Relaxed structures from a DFT study of these cases:
- a Si dangling bond (backed by three C) with added NH2 near the interface of SiO2 on the polar faces of 4H-SiC (model 3)
- a Si dangling bond (backed by three C) near the interface of SiO2 on the polar faces of 4H-SiC (model 3)

They can include metastable forms and reference structures, such as a clean host or a free molecule. Learned potentials proposed many of the starting structures, and made any amorphous part.

A periodic cell (C91H9NO62Si119, charge +1, net moment 1 μB), relaxed in r2SCAN:
282
Lattice="11.0972 0 0 -0.4268 11.089 0 -0.2774 0.1456 26.3739" pbc="T T T"
C 4.123 4.506 0.588
C 3.273 7.497 0.572
C 0.035 0.058 0.732
C 8.03 0.796 0.656
C 5.029 1.535 0.68
C 1.962 2.182 0.726
C 10.13 3.018 0.712
C 7.135 3.773 0.66
C 1.156 5.226 0.726
C 6.311 6.717 0.742
C 5.508 9.654 0.66
C 9.297 5.974 0.775
C 0.332 8.18 0.772
C 8.508 8.989 0.8
C 2.417 10.426 0.818
Si 3.719 2.766 1.218
Si 2.866 5.75 1.25
Si 9.764 1.271 1.261
Si 6.738 2.038 1.292
Si 0.719 3.508 1.324
Si 8.845 4.251 1.305
Si 5.849 4.991 1.287
Si 8.026 7.212 1.326
Si 5.011 7.951 1.284
Si 4.194 10.895 1.268
Si -0.108 6.463 1.351
Si 2.024 8.663 1.36
Si 10.223 9.451 1.392
Si 7.171 10.193 1.353
Si 1.611 0.549 1.612
C 3.721 2.768 3.148
C 9.729 1.282 3.186
C 6.726 2.028 3.183
C 0.748 3.503 3.213
C 8.855 4.242 3.2
C 5.859 4.987 3.179
C 2.884 5.738 3.163
C -0.097 6.466 3.235
C 8.016 7.223 3.214
C 5.009 7.948 3.183
C 2.039 8.676 3.245
C 7.165 10.169 3.226
C 4.169 10.896 3.184
C 10.176 9.431 3.268
C 1.613 0.549 3.398
Si 6.3 0.305 3.836
Si 8.436 2.516 3.825
Si 5.437 3.264 3.806
Si 2.459 4.01 3.816
Si 10.562 4.744 3.848
Si 7.575 5.482 3.825
Si 4.583 6.223 3.818
Si 6.722 8.439 3.836
Si 3.744 9.176 3.848
Si 3.345 1.056 3.873
Si 0.307 1.8 3.897
Si 1.61 6.951 3.859
Si 9.723 7.702 3.867
Si 0.764 9.892 3.936
Si 8.876 10.659 3.862
C 6.302 0.299 5.73
C 8.437 2.517 5.723
C 5.443 3.261 5.707
C 2.463 4.006 5.721
C 10.573 4.745 5.742
C 7.578 5.481 5.721
C 4.587 6.222 5.717
C 6.722 8.432 5.731
C 3.74 9.178 5.745
C 3.33 1.051 5.76
C 0.321 1.793 5.775
C 1.612 6.957 5.751
C 9.72 7.7 5.758
C 0.762 9.906 5.808
C 8.87 10.652 5.754
Si 6.725 2.026 6.342
Si 8.865 4.248 6.349
Si 5.867 4.988 6.341
Si 1.613 0.558 6.399
Si 9.714 1.289 6.377
Si 3.743 2.778 6.361
Si 0.76 3.519 6.379
Si 2.89 5.726 6.368
Si -0.093 6.47 6.382
Si 8.009 7.205 6.362
Si 5.015 7.94 6.364
Si 2.044 8.674 6.404
Si 10.145 9.419 6.407
Si 7.157 10.153 6.364
Si 4.173 10.898 6.375
C 6.721 2.024 8.224
C 3.734 2.778 8.243
C 8.872 4.254 8.231
C 5.863 4.991 8.228
C 8.014 7.208 8.245
C 1.606 0.56 8.291
C 9.716 1.285 8.252
C 0.762 3.519 8.267
C 2.883 5.73 8.259
C -0.09 6.48 8.272
C 5.01 7.938 8.253
C 2.036 8.68 8.292
C 10.145 9.424 8.297
C 7.157 10.145 8.251
C 4.163 10.896 8.257
Si 7.157 3.757 8.832
Si 10.991 0.062 8.93
Si 8.009 0.786 8.86
Si 5.004 1.54 8.869
Si 2.042 2.287 8.918
Si 10.148 3.008 8.873
Si 4.154 4.493 8.886
Si 1.182 5.244 8.913
Si 9.301 5.984 8.88
Si 6.31 6.716 8.867
Si 3.308 7.442 8.922
Si 0.331 8.2 8.946
Si 8.444 8.919 8.921
Si 5.445 9.661 8.883
Si 2.459 10.405 8.916
C 8 0.775 10.731
C 7.159 3.762 10.695
C 6.316 6.722 10.745
C 10.981 0.071 10.838
C 4.992 1.541 10.752
C 2.043 2.295 10.824
C 10.147 2.999 10.751
C 4.143 4.496 10.778
C 1.173 5.25 10.812
C 9.316 5.99 10.764
C 3.296 7.439 10.831
C 8.454 8.911 10.833
C 5.441 9.655 10.767
C 2.453 10.411 10.809
C 0.335 8.216 10.865
Si 6.718 2.03 11.285
Si 8.876 4.255 11.313
Si 5.87 4.994 11.311
Si 1.604 0.567 11.442
Si 9.663 1.301 11.428
Si 0.736 3.525 11.417
Si 8.022 7.166 11.444
Si 5.019 7.926 11.397
Si 7.15 10.145 11.391
Si 4.168 10.899 11.394
Si 3.758 2.788 11.472
Si 2.869 5.709 11.482
Si -0.092 6.488 11.476
Si 2.046 8.703 11.5
Si 10.147 9.445 11.521
C 6.715 2.008 13.093
C 8.905 4.264 13.133
C 5.854 4.997 13.126
C 1.607 0.599 13.322
C 9.611 1.311 13.35
C 0.706 3.528 13.294
C 5.026 7.891 13.268
C 7.138 10.12 13.264
C 4.188 10.893 13.274
C 3.791 2.792 13.449
C 2.863 5.684 13.436
C -0.073 6.504 13.397
C 8.033 7.121 13.369
C 2.079 8.73 13.434
C 10.156 9.475 13.477
Si 6.319 0.345 13.775
Si 0.238 1.805 13.846
Si 3.359 1.035 13.922
Si 8.28 2.667 13.865
Si 5.645 3.312 13.896
Si 10.51 4.773 13.896
Si 7.534 5.277 13.885
Si 4.628 6.15 13.875
Si 6.739 8.362 13.853
Si 3.851 9.173 13.971
Si 8.774 10.676 13.999
Si 2.384 3.924 14.052
Si 1.648 7.004 14.054
Si 9.713 7.714 14.051
Si 0.807 10.004 14.073
C 7.161 3.741 15.113
O 6.44 0.572 15.389
O 3.422 0.853 15.542
O 0.09 1.862 15.457
O 10.207 4.822 15.525
O 4.854 5.948 15.484
O 6.686 8.262 15.476
O 4.218 9.166 15.602
O 8.454 10.702 15.637
O 2.041 3.639 15.682
O 1.83 7.177 15.682
O 1.01 10.255 15.718
N 9.735 7.793 15.762
H 7.167 3.734 16.199
H 9.725 8.716 16.173
H 9.12 7.194 16.294
Si 1.007 2.644 16.531
Si 5.536 8.764 16.504
Si 7.101 11.126 16.458
Si 2.404 0.173 16.601
Si 10.528 4.88 17.111
Si 4.722 6.054 17.086
Si 1.882 6.744 17.24
O 1.704 1.447 17.345
O 6.297 9.968 17.282
O 7.906 1.225 17.462
O -0.018 3.412 17.518
O 0.631 5.829 17.521
O 3.198 5.865 17.523
O 5.208 7.549 17.515
O 5.548 4.878 17.801
O 2.74 10.534 17.809
O 9.333 5.515 18.014
O 1.834 7.858 18.411
Si 7.612 1.678 18.965
O 7.058 3.193 19.027
Si 5.741 4.113 19.211
Si 9.636 6.276 19.447
O 10.515 7.656 19.419
Si 2.596 10.536 19.424
O 4.481 3.179 19.618
O 6.543 0.686 19.688
Si 0.92 8.226 19.71
O 9.012 1.608 19.778
O 1.168 9.837 19.829
O 3.846 9.619 19.916
O 8.183 6.681 20.006
O 3.083 0.943 20.059
O 10.427 5.173 20.348
O 5.984 5.226 20.356
O 5.893 7.882 20.508
Si 3.864 2.187 20.754
Si 6.78 6.563 20.789
Si 4.788 8.941 21.041
O 1.366 7.627 21.161
Si 6.291 0.606 21.301
Si 9.065 1.695 21.384
O 5.044 1.558 21.672
O 2.935 3.054 21.748
O 9.418 3.193 21.831
Si 10.365 4.497 21.814
O 5.588 10.166 21.759
O 10.145 0.667 21.998
O 7.622 1.23 21.986
O 3.825 8.132 22.048
O 2.803 5.703 22.088
Si 2.476 7.28 22.286
O 0.702 4.14 22.438
O 7.12 6.406 22.37
Si 2.304 4.256 22.612
O 9.659 5.573 22.772
O 8.737 9.643 23.244
Si 8.271 6.008 23.422
Si 9.504 11.059 23.429
O 2.018 7.601 23.85
O -0.122 11.01 24.106
O 2.71 4.193 24.201
O 8.678 7.285 24.31
Si 8.061 8.745 24.409
O 9.045 0.835 24.463
O 7.782 4.921 24.489
O 6.454 8.622 24.516
O 5.286 4.14 24.595
O 7.153 2.439 24.651
O 4.088 6.416 24.75
O 3.959 9.126 24.677
O 5.966 11.112 24.653
Si 3.172 7.74 25.03
Si 3.922 4.831 25.088
Si 7.601 0.999 25.172
Si 6.767 3.887 25.176
Si 5.388 9.684 25.174
Si 0.812 0.394 25.549
O 1.376 1.968 25.698
O 8.544 9.447 25.78
O 1.759 10.578 25.782
H 4.76 1.662 25.955
H 9.885 3.187 25.987
H 0.825 5.364 26.001
H 6.053 6.863 26.021
H 0.051 8.336 26.048
H 9.053 6.136 26.06

A periodic cell (C91H9NO62Si119, charge +2), relaxed in r2SCAN:
282
Lattice="11.0972 0 0 -0.4268 11.089 0 -0.2774 0.1456 26.3739" pbc="T T T"
C 4.124 4.508 0.584
C 3.274 7.5 0.569
C 0.035 0.057 0.729
C 8.03 0.795 0.652
C 5.029 1.536 0.675
C 1.965 2.176 0.715
C 10.131 3.016 0.708
C 7.136 3.773 0.656
C 1.158 5.224 0.721
C 6.311 6.718 0.738
C 5.509 9.655 0.657
C 9.298 5.973 0.771
C 0.332 8.18 0.766
C 8.508 8.988 0.792
C 2.419 10.431 0.809
Si 3.722 2.771 1.214
Si 2.867 5.752 1.246
Si 9.759 1.271 1.258
Si 6.739 2.039 1.286
Si 0.715 3.511 1.322
Si 8.842 4.252 1.301
Si 5.849 4.991 1.282
Si -0.11 6.463 1.347
Si 8.024 7.212 1.321
Si 5.01 7.953 1.28
Si 7.169 10.195 1.349
Si 4.197 10.897 1.265
Si 2.022 8.661 1.357
Si 10.219 9.45 1.388
Si 1.602 0.548 1.612
C 3.721 2.767 3.144
C 9.73 1.281 3.183
C 6.727 2.027 3.18
C 0.75 3.501 3.209
C 8.856 4.241 3.197
C 5.86 4.987 3.176
C 2.885 5.739 3.16
C -0.095 6.465 3.231
C 8.017 7.222 3.21
C 5.01 7.948 3.18
C 2.04 8.677 3.241
C 7.167 10.168 3.223
C 4.17 10.896 3.182
C 10.177 9.431 3.265
C 1.613 0.549 3.396
Si 6.3 0.306 3.833
Si 8.435 2.517 3.822
Si 5.437 3.264 3.803
Si 2.46 4.011 3.814
Si 10.561 4.745 3.846
Si 7.574 5.482 3.822
Si 4.584 6.224 3.816
Si 6.721 8.439 3.834
Si 3.745 9.177 3.846
Si 3.346 1.056 3.87
Si 0.305 1.801 3.896
Si 1.61 6.951 3.856
Si 9.722 7.702 3.865
Si 0.763 9.891 3.936
Si 8.875 10.659 3.86
C 6.303 0.298 5.727
C 8.438 2.516 5.721
C 5.443 3.26 5.704
C 2.464 4.006 5.719
C 10.575 4.744 5.739
C 7.579 5.48 5.719
C 4.588 6.221 5.715
C 1.613 6.957 5.749
C 6.723 8.431 5.729
C 3.741 9.177 5.742
C 3.331 1.05 5.757
C 0.322 1.793 5.774
C 9.721 7.699 5.756
C 0.762 9.905 5.807
C 8.87 10.651 5.753
Si 6.726 2.024 6.34
Si 8.866 4.247 6.347
Si 5.869 4.987 6.339
Si 1.615 0.557 6.399
Si 9.715 1.288 6.376
Si 3.744 2.776 6.36
Si 0.762 3.519 6.378
Si 2.892 5.724 6.367
Si -0.091 6.469 6.381
Si 8.01 7.204 6.36
Si 5.017 7.939 6.363
Si 2.046 8.673 6.403
Si 10.146 9.418 6.407
Si 7.158 10.151 6.363
Si 4.174 10.896 6.374
C 6.721 2.024 8.222
C 3.734 2.778 8.242
C 8.872 4.254 8.229
C 5.863 4.991 8.226
C 8.014 7.207 8.245
C 1.606 0.559 8.291
C 9.717 1.285 8.251
C 0.762 3.519 8.267
C 2.883 5.73 8.258
C -0.089 6.48 8.271
C 5.01 7.937 8.252
C 2.036 8.679 8.291
C 10.145 9.423 8.297
C 7.157 10.144 8.251
C 4.163 10.896 8.256
Si 7.158 3.756 8.832
Si 10.992 0.06 8.931
Si 8.01 0.784 8.861
Si 5.005 1.538 8.869
Si 2.043 2.286 8.919
Si 10.149 3.007 8.874
Si 4.155 4.491 8.886
Si 1.184 5.243 8.914
Si 9.303 5.983 8.881
Si 6.311 6.715 8.868
Si 3.31 7.44 8.923
Si 0.333 8.198 8.947
Si 8.446 8.918 8.922
Si 5.446 9.659 8.884
Si 2.46 10.404 8.917
C 7.999 0.775 10.731
C 7.158 3.762 10.694
C 6.316 6.722 10.745
C 10.981 0.071 10.838
C 4.99 1.542 10.751
C 2.042 2.296 10.824
C 10.146 2.999 10.75
C 4.142 4.496 10.778
C 1.173 5.25 10.812
C 9.317 5.99 10.764
C 3.296 7.439 10.831
C 8.454 8.911 10.834
C 5.44 9.655 10.767
C 2.452 10.412 10.809
C 0.334 8.216 10.865
Si 6.715 2.032 11.287
Si 8.873 4.257 11.316
Si 5.868 4.996 11.314
Si 1.602 0.569 11.446
Si 9.66 1.302 11.433
Si 0.734 3.527 11.421
Si 8.02 7.167 11.449
Si 5.018 7.928 11.401
Si 7.148 10.146 11.395
Si 4.166 10.9 11.397
Si 3.756 2.79 11.477
Si 2.867 5.711 11.488
Si -0.094 6.49 11.481
Si 2.045 8.705 11.504
Si 10.145 9.447 11.525
C 6.715 2.007 13.094
C 8.905 4.262 13.134
C 5.854 4.995 13.127
C 1.606 0.599 13.322
C 0.706 3.528 13.295
C 5.026 7.889 13.27
C 7.137 10.118 13.266
C 4.189 10.892 13.274
C 9.61 1.31 13.35
C 2.862 5.683 13.438
C -0.072 6.503 13.399
C 8.034 7.118 13.372
C 2.08 8.73 13.434
C 3.792 2.791 13.451
C 10.157 9.476 13.478
Si 6.317 0.345 13.782
Si 3.357 1.035 13.928
Si 0.235 1.807 13.853
Si 8.275 2.67 13.873
Si 5.643 3.313 13.903
Si 10.507 4.774 13.905
Si 7.531 5.277 13.892
Si 4.628 6.15 13.884
Si 6.737 8.362 13.861
Si 3.851 9.174 13.978
Si 8.771 10.677 14.007
Si 2.381 3.925 14.06
Si 1.648 7.007 14.062
Si 9.711 7.718 14.059
Si 0.807 10.006 14.079
C 7.158 3.743 15.117
O 6.442 0.574 15.392
O 3.421 0.85 15.545
O 0.087 1.864 15.46
O 10.198 4.82 15.527
O 4.857 5.945 15.487
O 6.683 8.259 15.481
O 4.22 9.167 15.603
O 8.453 10.703 15.64
O 2.038 3.637 15.683
O 1.83 7.184 15.685
O 1.008 10.255 15.72
N 9.728 7.796 15.765
H 7.162 3.736 16.203
H 9.773 8.711 16.192
H 9.121 7.202 16.311
Si 1.003 2.644 16.539
Si 5.535 8.763 16.512
Si 7.101 11.128 16.467
Si 2.404 0.172 16.609
Si 10.522 4.881 17.116
Si 4.722 6.051 17.093
Si 1.881 6.744 17.245
O 1.702 1.446 17.348
O 6.297 9.969 17.285
O 7.907 1.229 17.463
O -0.023 3.413 17.521
O 0.627 5.83 17.51
O 3.195 5.86 17.517
O 5.203 7.548 17.518
O 5.549 4.877 17.803
O 2.739 10.531 17.812
O 9.328 5.521 18.013
O 1.833 7.856 18.414
Si 7.614 1.681 18.969
O 7.059 3.195 19.028
Si 5.741 4.111 19.217
Si 9.632 6.279 19.45
O 10.513 7.657 19.416
Si 2.595 10.536 19.43
O 4.481 3.178 19.619
O 6.547 0.685 19.689
Si 0.917 8.227 19.712
O 9.015 1.612 19.778
O 1.167 9.837 19.83
O 3.845 9.618 19.918
O 8.18 6.683 20.009
O 3.084 0.943 20.06
O 10.425 5.172 20.345
O 5.983 5.225 20.36
O 5.888 7.881 20.511
Si 3.866 2.186 20.756
Si 6.777 6.564 20.792
Si 4.786 8.941 21.044
O 1.361 7.626 21.162
Si 6.294 0.604 21.302
Si 9.067 1.698 21.384
O 5.048 1.558 21.673
O 2.938 3.052 21.751
O 9.416 3.195 21.835
Si 10.365 4.497 21.812
O 5.588 10.166 21.764
O 10.15 0.671 21.997
O 7.626 1.225 21.988
O 2.805 5.703 22.089
O 3.821 8.136 22.053
Si 2.474 7.279 22.282
O 0.702 4.14 22.437
O 7.119 6.409 22.374
Si 2.303 4.256 22.608
O 9.663 5.577 22.771
O 8.735 9.642 23.241
Si 8.274 6.009 23.419
Si 9.504 11.058 23.421
O 2.016 7.598 23.851
O -0.122 11.002 24.103
O 2.707 4.195 24.201
O 8.68 7.285 24.314
Si 8.061 8.743 24.403
O 9.052 0.831 24.467
O 7.787 4.924 24.491
O 6.454 8.621 24.519
O 7.159 2.439 24.649
O 5.287 4.138 24.593
O 3.955 9.13 24.679
O 5.967 11.114 24.651
O 4.094 6.418 24.752
Si 3.174 7.739 25.02
Si 3.923 4.832 25.078
Si 7.604 0.999 25.163
Si 6.77 3.889 25.167
Si 5.388 9.685 25.166
Si 0.805 0.39 25.541
O 1.384 1.964 25.7
O 8.545 9.445 25.777
O 1.766 10.592 25.783
H 4.761 1.663 25.95
H 9.886 3.186 25.983
H 0.828 5.361 25.996
H 6.053 6.863 26.017
H 0.05 8.335 26.042
H 9.052 6.137 26.056

A periodic cell (C91H9NO62Si119), relaxed in r2SCAN:
282
Lattice="11.0972 0 0 -0.4268 11.089 0 -0.2774 0.1456 26.3739" pbc="T T T"
C 4.121 4.498 0.595
C 3.27 7.487 0.58
C 0.035 0.054 0.739
C 8.03 0.79 0.662
C 5.027 1.527 0.689
C 1.956 2.186 0.743
C 10.127 3.014 0.719
C 7.133 3.767 0.667
C 1.151 5.223 0.735
C 6.31 6.711 0.75
C 5.506 9.647 0.667
C 9.295 5.969 0.784
C 0.33 8.175 0.782
C 8.507 8.985 0.812
C 2.413 10.412 0.833
Si 3.713 2.754 1.225
Si 9.769 1.265 1.266
Si 6.735 2.029 1.3
Si 0.723 3.499 1.326
Si 8.846 4.244 1.313
Si 5.847 4.983 1.295
Si 2.863 5.741 1.256
Si 8.026 7.206 1.334
Si 5.009 7.943 1.291
Si 4.187 10.886 1.273
Si -0.107 6.458 1.359
Si 2.026 8.659 1.366
Si 10.227 9.448 1.398
Si 7.171 10.186 1.361
Si 1.622 0.546 1.611
C 9.727 1.277 3.192
C 6.725 2.022 3.19
C 3.72 2.762 3.156
C 0.744 3.499 3.22
C 8.852 4.237 3.207
C 5.856 4.981 3.185
C 2.882 5.731 3.169
C -0.1 6.46 3.243
C 8.014 7.217 3.221
C 5.007 7.942 3.189
C 7.163 10.164 3.233
C 4.167 10.889 3.19
C 2.037 8.666 3.253
C 10.174 9.426 3.275
C 1.612 0.544 3.402
Si 6.298 0.299 3.841
Si 8.437 2.51 3.829
Si 5.434 3.256 3.811
Si 2.456 4.002 3.82
Si 7.574 5.476 3.829
Si 4.581 6.216 3.823
Si 6.721 8.432 3.841
Si 3.342 1.048 3.877
Si 0.309 1.794 3.899
Si 10.563 4.737 3.853
Si 1.608 6.944 3.864
Si 9.723 7.696 3.872
Si 3.74 9.169 3.853
Si 0.765 9.886 3.938
Si 8.877 10.653 3.866
C 6.299 0.294 5.735
C 8.435 2.512 5.729
C 5.44 3.256 5.713
C 2.46 4 5.726
C 10.57 4.739 5.748
C 7.576 5.476 5.727
C 4.584 6.216 5.722
C 6.719 8.427 5.736
C 3.327 1.045 5.765
C 0.319 1.788 5.78
C 1.609 6.95 5.758
C 9.717 7.695 5.764
C 3.738 9.173 5.75
C 0.759 9.901 5.812
C 8.867 10.647 5.759
Si 6.722 2.022 6.346
Si 5.864 4.984 6.345
Si 1.609 0.553 6.401
Si 9.711 1.284 6.38
Si 3.74 2.774 6.364
Si 0.756 3.514 6.381
Si 8.862 4.243 6.353
Si 2.885 5.72 6.371
Si -0.098 6.464 6.385
Si 8.006 7.2 6.364
Si 5.012 7.936 6.367
Si 2.039 8.669 6.406
Si 10.141 9.415 6.409
Si 7.154 10.148 6.367
Si 4.17 10.894 6.379
C 6.719 2.018 8.229
C 3.732 2.772 8.247
C 8.869 4.248 8.236
C 5.861 4.985 8.232
C 8.011 7.202 8.249
C 1.604 0.553 8.295
C 9.714 1.28 8.256
C 0.76 3.513 8.271
C 2.881 5.723 8.264
C -0.092 6.474 8.277
C 5.008 7.932 8.257
C 2.033 8.674 8.296
C 10.143 9.418 8.3
C 7.155 10.139 8.255
C 4.161 10.891 8.262
Si 7.154 3.753 8.835
Si 10.987 0.057 8.929
Si 8.006 0.781 8.861
Si 5.002 1.536 8.871
Si 2.039 2.283 8.918
Si 10.144 3.003 8.874
Si 4.151 4.489 8.887
Si 1.178 5.239 8.914
Si 9.297 5.979 8.882
Si 6.306 6.712 8.869
Si 3.305 7.438 8.922
Si 0.327 8.195 8.946
Si 8.441 8.915 8.92
Si 5.443 9.656 8.884
Si 2.456 10.401 8.917
C 7.999 0.77 10.735
C 7.157 3.755 10.7
C 6.314 6.715 10.748
C 10.98 0.065 10.841
C 4.991 1.535 10.755
C 2.041 2.289 10.827
C 10.145 2.994 10.754
C 4.142 4.489 10.781
C 1.171 5.243 10.816
C 9.314 5.984 10.768
C 3.295 7.433 10.834
C 8.452 8.905 10.836
C 5.439 9.649 10.77
C 2.451 10.405 10.812
C 0.332 8.209 10.868
Si 6.718 2.022 11.285
Si 8.877 4.247 11.313
Si 5.87 4.986 11.311
Si 1.603 0.559 11.441
Si 9.663 1.294 11.426
Si 0.736 3.517 11.415
Si 8.021 7.159 11.442
Si 5.019 7.919 11.395
Si 7.15 10.138 11.39
Si 4.167 10.891 11.392
Si 3.757 2.78 11.469
Si 2.868 5.702 11.479
Si -0.092 6.48 11.474
Si 2.045 8.696 11.498
Si 10.146 9.438 11.518
C 6.712 2.003 13.096
C 8.903 4.259 13.136
C 5.852 4.992 13.128
C 1.605 0.593 13.324
C 0.705 3.522 13.296
C 5.024 7.887 13.27
C 7.135 10.116 13.267
C 4.186 10.887 13.276
C 9.609 1.306 13.352
C 2.861 5.679 13.438
C -0.075 6.498 13.399
C 8.031 7.117 13.37
C 2.076 8.723 13.437
C 3.789 2.786 13.452
C 10.153 9.469 13.48
Si 6.317 0.339 13.773
Si 0.237 1.798 13.844
Si 6.738 8.355 13.849
Si 3.358 1.029 13.919
Si 8.281 2.66 13.862
Si 5.644 3.306 13.895
Si 10.51 4.766 13.893
Si 7.533 5.272 13.881
Si 4.627 6.144 13.871
Si 2.384 3.918 14.048
Si 9.712 7.706 14.048
Si 3.849 9.166 13.969
Si 8.774 10.67 13.995
Si 1.646 6.996 14.051
Si 0.805 9.997 14.07
C 7.162 3.733 15.113
O 6.436 0.564 15.391
O 3.421 0.849 15.543
O 0.092 1.855 15.458
O 10.211 4.816 15.527
O 4.849 5.945 15.485
O 6.685 8.258 15.476
O 4.214 9.159 15.604
O 8.454 10.695 15.638
O 2.042 3.634 15.684
O 1.827 7.167 15.684
O 1.009 10.248 15.72
N 9.734 7.783 15.764
H 7.168 3.726 16.199
H 9.699 8.711 16.164
H 9.103 7.188 16.282
Si 1.008 2.638 16.528
Si 5.535 8.758 16.5
Si 7.099 11.118 16.455
Si 2.402 0.167 16.597
Si 10.531 4.874 17.109
Si 4.72 6.051 17.084
Si 1.88 6.737 17.24
O 1.704 1.441 17.346
O 6.296 9.961 17.284
O 7.903 1.214 17.466
O -0.015 3.406 17.52
O 0.631 5.822 17.532
O 3.197 5.862 17.529
O 5.209 7.543 17.516
O 5.545 4.873 17.802
O 2.737 10.529 17.809
O 9.335 5.503 18.018
O 1.832 7.851 18.413
Si 7.609 1.67 18.966
O 7.055 3.185 19.028
Si 5.739 4.107 19.21
Si 9.638 6.267 19.448
O 10.515 7.648 19.425
Si 2.594 10.53 19.423
O 4.48 3.173 19.619
O 6.536 0.681 19.691
Si 0.921 8.218 19.713
O 9.007 1.599 19.782
O 1.167 9.831 19.83
O 3.844 9.613 19.918
O 8.184 6.672 20.007
O 3.08 0.937 20.059
O 5.983 5.22 20.355
O 10.428 5.166 20.354
O 5.895 7.876 20.51
Si 3.859 2.182 20.755
Si 6.781 6.555 20.792
Si 4.787 8.933 21.042
O 1.367 7.624 21.165
Si 6.286 0.601 21.304
Si 9.062 1.686 21.39
O 5.037 1.551 21.674
O 2.93 3.051 21.745
O 9.418 3.186 21.83
Si 10.364 4.49 21.82
O 5.585 10.161 21.758
O 10.137 0.656 22.003
O 7.614 1.23 21.986
O 3.825 8.122 22.046
O 2.797 5.697 22.089
Si 2.475 7.274 22.294
O 0.701 4.133 22.443
O 7.12 6.395 22.371
Si 2.303 4.25 22.62
O 9.655 5.566 22.774
O 8.739 9.636 23.251
Si 8.267 5.999 23.43
Si 9.504 11.055 23.443
O 2.016 7.599 23.853
O -0.124 11.013 24.111
O 2.713 4.184 24.203
O 8.674 7.279 24.31
Si 8.059 8.741 24.418
O 9.034 0.834 24.46
O 7.78 4.907 24.489
O 6.452 8.615 24.517
O 5.286 4.141 24.599
O 7.141 2.43 24.657
O 3.961 9.114 24.678
O 5.964 11.102 24.657
O 4.077 6.408 24.75
Si 3.168 7.735 25.045
Si 3.92 4.825 25.102
Si 7.595 0.992 25.184
Si 6.763 3.879 25.189
Si 5.387 9.675 25.185
Si 0.823 0.391 25.558
O 1.362 1.966 25.695
O 8.54 9.441 25.786
O 1.747 10.547 25.781
H 4.756 1.655 25.964
H 9.883 3.183 25.995
H 0.82 5.362 26.009
H 6.051 6.855 26.028
H 9.053 6.129 26.069
H 0.052 8.332 26.058
